Calculated properties

Calculations on SrCaTe2 (space group R-3m) with r²SCAN+rVV10 yield a u_rms,∥c(Sr, 298 K) of 0.108 angstrom, a √⟨u_⊥c²⟩ of Sr at 298 K of 0.106 angstrom, a u_rms,∥c(Ca, 298 K) of 0.110 angstrom, a √⟨u_⊥c²⟩ of Ca at 298 K of 0.112 angstrom, a u_rms,∥c(Te, 298 K) of 0.102 angstrom and a √⟨u_⊥c²⟩ of Te at 298 K of 0.102 angstrom.

Calculations on Ca₂Ag₃TaO₆ (space group #12) with r²SCAN yield a r.m.s. amplitude of vibration of silver parallel to the a axis at 298 K of 0.150 angstrom, a root mean square displacement (RMSD) of Ag along the crystallographic b axis at 298 K of 0.148 angstrom, a u_rms,∥c(Ag, 298 K) of 0.086 angstrom, a r.m.s. amplitude of vibration of calcium parallel to the a axis at 298 K of 0.076 angstrom, a root mean square displacement (RMSD) of Ca along the crystallographic b axis at 298 K of 0.076 angstrom and a u_rms,∥c(Ca, 298 K) of 0.117 angstrom.

Calculations on Rb₂Zn(H₂P₂O₇)₂·2H₂O (space group #2) with r²SCAN yield a r.m.s. amplitude of vibration of rubidium parallel to the a axis at 298 K of 0.163 angstrom, a root mean square displacement (RMSD) of Rb along the crystallographic b axis at 298 K of 0.164 angstrom, a u_rms,∥c(Rb, 298 K) of 0.149 angstrom, a r.m.s. amplitude of vibration of zinc parallel to the a axis at 298 K of 0.115 angstrom, a root mean square displacement (RMSD) of Zn along the crystallographic b axis at 298 K of 0.116 angstrom and a u_rms,∥c(Zn, 298 K) of 0.110 angstrom.

With r²SCAN, we obtain for Tb2GeB2O8 (space group Pbcn) a r.m.s. amplitude of vibration of boron parallel to the a axis at 298 K of 0.063 angstrom, a root mean square displacement (RMSD) of B along the crystallographic b axis at 298 K of 0.061 angstrom, a u_rms,∥c(B, 298 K) of 0.067 angstrom, a r.m.s. amplitude of vibration of oxygen parallel to the a axis at 298 K of 0.070 angstrom, a root mean square displacement (RMSD) of O along the crystallographic b axis at 298 K of 0.074 angstrom and a u_rms,∥c(O, 298 K) of 0.080 angstrom.

With r²SCAN+U, we obtain for orthorhombic DyCrO₃ a r.m.s. amplitude of vibration of oxygen parallel to the a axis at 298 K of 0.069 angstrom, a root mean square displacement (RMSD) of O along the crystallographic b axis at 298 K of 0.072 angstrom and a u_rms,∥c(O, 298 K) of 0.070 angstrom.

With r²SCAN+U, we obtain for AgNiAuO₄ (space group #74) a r.m.s. amplitude of vibration of silver parallel to the a axis at 298 K of 0.132 angstrom, a root mean square displacement (RMSD) of Ag along the crystallographic b axis at 298 K of 0.101 angstrom, a u_rms,∥c(Ag, 298 K) of 0.114 angstrom, a r.m.s. amplitude of vibration of nickel parallel to the a axis at 298 K of 0.081 angstrom, a root mean square displacement (RMSD) of Ni along the crystallographic b axis at 298 K of 0.081 angstrom and a u_rms,∥c(Ni, 298 K) of 0.085 angstrom.

With r²SCAN+U, we obtain for SnVO₄ (space group #109) a u_rms,∥c(Sn, 298 K) of 0.052 angstrom, a √⟨u_⊥c²⟩ of Sn at 298 K of 0.060 angstrom, a u_rms,∥c(V, 298 K) of 0.058 angstrom, a √⟨u_⊥c²⟩ of V at 298 K of 0.078 angstrom, a u_rms,∥c(O, 298 K) of 0.065 angstrom and a √⟨u_⊥c²⟩ of O at 298 K of 0.076 angstrom.

With r²SCAN+U+rVV10, we obtain for VOBr (space group #59) a r.m.s. amplitude of vibration of vanadium parallel to the a axis at 298 K of 0.069 angstrom, a root mean square displacement (RMSD) of V along the crystallographic b axis at 298 K of 0.063 angstrom, a u_rms,∥c(V, 298 K) of 0.099 angstrom, a r.m.s. amplitude of vibration of oxygen parallel to the a axis at 298 K of 0.077 angstrom, a root mean square displacement (RMSD) of O along the crystallographic b axis at 298 K of 0.064 angstrom and a u_rms,∥c(O, 298 K) of 0.106 angstrom.

Calculations on Ba₃SeS₂ (space group #164) with r²SCAN+rVV10 yield a u_rms,∥c(Ba, 298 K) of 0.101 angstrom, a √⟨u_⊥c²⟩ of Ba at 298 K of 0.101 angstrom, a u_rms,∥c(Se, 298 K) of 0.104 angstrom, a √⟨u_⊥c²⟩ of Se at 298 K of 0.105 angstrom, a u_rms,∥c(S, 298 K) of 0.107 angstrom and a √⟨u_⊥c²⟩ of S at 298 K of 0.106 angstrom.

With r²SCAN, we obtain for Sr₂ScAlO₅ (space group #46) a r.m.s. amplitude of vibration of strontium parallel to the a axis at 298 K of 0.077 angstrom, a root mean square displacement (RMSD) of Sr along the crystallographic b axis at 298 K of 0.081 angstrom, a u_rms,∥c(Sr, 298 K) of 0.098 angstrom, a r.m.s. amplitude of vibration of scandium parallel to the a axis at 298 K of 0.086 angstrom, a root mean square displacement (RMSD) of Sc along the crystallographic b axis at 298 K of 0.058 angstrom and a u_rms,∥c(Sc, 298 K) of 0.059 angstrom.

Calculations on MnGeTeO₆ (space group #149) with r²SCAN+U yield a u_rms,∥c(O, 298 K) of 0.078 angstrom and a √⟨u_⊥c²⟩ of O at 298 K of 0.073 angstrom.

Calculations on NaCl·2H₂O (space group #14) with r²SCAN+rVV10 yield a r.m.s. amplitude of vibration of hydrogen parallel to the a axis at 298 K of 0.215 angstrom, a root mean square displacement (RMSD) of H along the crystallographic b axis at 298 K of 0.231 angstrom, a u_rms,∥c(H, 298 K) of 0.227 angstrom, a r.m.s. amplitude of vibration of chlorine parallel to the a axis at 298 K of 0.159 angstrom, a root mean square displacement (RMSD) of Cl along the crystallographic b axis at 298 K of 0.170 angstrom and a u_rms,∥c(Cl, 298 K) of 0.155 angstrom.